Simulation summary

## cubic Ni7AgAu4In4 in P-43m
PBEsol results
reflectance (589 nm): 48.83 %
absorption index k at 589 nm: 2.681
absorption index k at 193 nm: 1.930